Zr2AgNi3In2 (P-4m2), +3% uniaxial deformation along [001], cell otherwise fixed by r2SCAN → electronic DOS in a window of about ±0.2 eV centered on the Fermi energy 0.649 states/eV per atom, energy difference ΔE with respect to the unstrained lattice 7.264 meV atom⁻¹, uniaxial stress (tension positive) 4.636 GPa
HfCuGa2 (Cmcm) by r²SCAN-L → electronic DOS in a window of about ±0.2 eV centered on the Fermi energy 0.455 states/eV per atom
Nb2GaC MAX phase, under uniaxial strain of +0.8% in the [11-20] direction by MGGAC → electronic DOS in a window of about ±0.2 eV centered on the Fermi energy 0.417 states/eV per atom
V3Mo3Si2 (R32), [1-100]–[0001] shear strain: +5.4% by LDA → electronic DOS in a window of about ±0.2 eV centered on the Fermi energy 0.417 states/eV per atom
WCo4Rh4 (Cm), +1% biaxial strain in the (100) plane by HSE12 → electronic DOS in a window of about ±0.2 eV centered on the Fermi energy 0.369 states/eV per atom, spin polarization around the Fermi energy -34.97 %, maximum local spin moment 2.341 μB
Hf2Co3Ni4 (C2/m), under biaxial strain of -2.4% in the (010) plane, other dimensions fixed by r2SCAN → electronic DOS in a window of about ±0.2 eV centered on the Fermi energy 0.698 states/eV per atom, spin polarization around the Fermi energy -31.30 %, maximum local spin moment 1.493 μB, energy difference ΔE with respect to the unstrained lattice 22.06 meV atom⁻¹, avg. in-plane stress (+ = tension) -12.06 GPa
YFe2GeP (I4mm), +2.4% uniaxial deformation along [110], cell otherwise fixed by AM05 → electronic DOS in a window of about ±0.2 eV centered on the Fermi energy 0.548 states/eV per atom
Ni2In3 (P-3m1) by HSE06 → electronic DOS in a window of about ±0.2 eV centered on the Fermi energy 0.260 states/eV per atom
Mn3FeNi4 (I4/mmm) by r2SCAN → electronic DOS in a window of about ±0.2 eV centered on the Fermi energy 0.500 states/eV per atom, spin polarization around the Fermi energy -47.59 %, maximum local spin moment 3.688 μB
Nb2Co2In (P4/mbm), under uniaxial strain of +1.5% in the [100] direction by GAM → electronic DOS in a window of about ±0.2 eV centered on the Fermi energy 0.805 states/eV per atom, energy difference ΔE with respect to the unstrained lattice 1.872 meV atom⁻¹, uniaxial stress (tension positive) 2.838 GPa
Rb3MnH6 (Fm-3m) by PBEsol → electronic DOS in a window of about ±0.2 eV centered on the Fermi energy 0.683 states/eV per atom, spin polarization around the Fermi energy -100 %, maximum local spin moment 1.636 μB
La4PtSe3 (Cmmm) by PBEsol → electronic DOS in a window of about ±0.2 eV centered on the Fermi energy 0.657 states/eV per atom